First-principles data

compound & system & functional & remark & Zn–O distance (attacked atom to leaving atom) [Å] & distance from the molecule-derived O to the attacked Zn site [Å] & distance of the transferred hydrogen atom from the molecule's oxygen atom [Å] & internuclear distance r from the migrating H to the leaving-group O [Å] \\
\hline
InGaZnO$_4$ glass & reaction Zn-O + H2O → Zn-OH + H-O of one molecule with one Zn-O bond, at one 2.06 Å bond picked as typical, with the attacked Zn bonded to 5 O, and the leaving O to 1 Ga, 1 Zn and 2 In at angles of 95°, 104° and 125° to the bond, in the product & r2SCAN+rVV10 & a learned potential made the glass; other bonds change too; the molecule falls apart with no barrier & 3.17 & 1.95 & 1.47 & 1.02 \\
Zn$_2$SiO$_4$ glass & reaction Zn-O + H2O → Zn-OH + H-O of one molecule with one Zn-O bond, at one 2.07 Å bond picked as typical, with the attacked Zn bonded to 5 O, and the leaving O to 1 Si and 3 Zn at angles of 96°, 117° and 121° to the bond, in the product & r2SCAN+rVV10 & a learned potential made the glass; other bonds change too & 3.83 & 2.04 & 3.01 & 1.00 \\